DFT results

Task: estimate the HSE06-D3(BJ)//r²SCAN+rVV10 result for the reaction [C6H4N3]* + Hf(NMe2)4 → NMe2* + [C6H4N3]Hf(NMe2)3* (Hf(NMe2)4 = tetrakis(dimethylamido)hafnium) at a full inhibitor layer of benzotriazole (bound by benzotriazole + OH* → C6H4N3* + H2O; 4.2 per nm²) on a-HfO<sub>2</sub> with a surface OH coverage of 6.7 per nm² (slab cell with a surface area of 1.19 nm²) (remark: not checked against measurements; from a constrained structure, not a true saddle; one patch of a glass that a learned potential made).
Answer: E<sub>TS</sub> relative to the separated reactants 1.67 eV and activation barrier relative to the adsorbed state 2.52 eV